Computed values

A P interstitial in sinoite (Si2ON2) was studied in the study of a defect (r2SCAN, against HSE06's band edges), where its defect formation energy E_f (EF at midgap, most favorable chemical potentials) equals 4.87 eV and its formation energy of the interstitial with the Fermi level at midgap, referenced to the pure element equals 4.87 eV.
Ge at the Se position in ZnBe3Se4 [P-43m] was studied in the study of a defect (r2SCAN, against HSE06's band edges, with one trapped carrier's self-interaction removed), where its defect formation energy E_f (EF at midgap, most favorable chemical potentials) equals 2.53 eV.
A Ga interstitial in BaSn3O4 [P-62c] was studied in the study of a defect (r2SCAN, against HSE06's band edges), where its defect formation energy E_f (EF at midgap, most favorable chemical potentials) equals 2.68 eV and its formation energy of the interstitial with the Fermi level at midgap, referenced to the pure element equals 1.61 eV.
Within the study of a defect (r2SCAN, against HSE06's band edges), a H interstitial in AgPS [Pnma] is found to have a defect formation energy E_f (EF at midgap, most favorable chemical potentials) of 1.53 eV.